Computed values

an unsupported w-AlN(10-10) film (P6_3mc, 6 cation layers) (3×2 cell, bare, doped with 1 Sc for Al per 92 Å² cell, dopants in the middle layers) was studied in one-shot HSE06 on r²SCAN+rVV10 orbitals and geometries (remark: not checked against measurements), where its solution energy (taking up rock-salt ScN and giving off wurtzite AlN) equals 1.237 eV per Sc.